Compound & Symmetry & measured & Method & Mean electron effective mass [electron masses] \\
\hline
HoPtF7 & P21/c & - & DFT (r2SCAN) & 5.20 \\
orthorhombic perovskite potassium metaniobate & - & - & DFT (r2SCAN) & 0.59 \\
silicon diphosphate & P-1, no. 2 & - & DFT (r2SCAN) & 0.53 \\
H2 Se1 Th1 & Pmmn, no. 59 & - & DFT (r2SCAN) & 0.68 \\
Ag1 Cl6 Mn1 Tl1 & P312, no. 149 & - & r²SCAN+U+rVV10 & 0.31 \\
silver(I) triflate & R-3, no. 148 & - & r²SCAN+rVV10 & 1.20 \\
Rb2PtBr2F4 & I4/mmm & - & DFT (r2SCAN) & 0.48 \\
beta-mercury diiodide & - & HgI2 (phase not stated): electron mass 0.37 m_e (single crystal, in the basal plane, 1.2 K, cyclotron resonance) & r²SCAN+rVV10 & 0.80 \\
CsGa(SO4)2 & P-3 & - & DFT (r2SCAN) & 0.65 \\
F8 Ga1 Ge2 K1 & P-1, no. 2 & - & r²SCAN+rVV10 & 0.80 \\
ordered Ba0.5Ca1.5Ge & Pmc2_1, no. 26 & - & DFT (r2SCAN) & 0.28 \\
Cd1 Rb2 Se4 U1 & P2/m, no. 10 & - & r²SCAN+rVV10 & 6.90 \\
In6 Ir1 O12 & R-3, no. 148 & - & DFT (r2SCAN) & 11.00 \\
Al1 Cd2 F8 K1 & P2/m, no. 10 & - & DFT (r2SCAN) & 0.56 \\
diindium trisulfide & Imm2, no. 44 & - & r²SCAN+rVV10 & 0.22 \\
double perovskite Sm2CoMnO6 & - & - & r²SCAN+U & 2.00 \\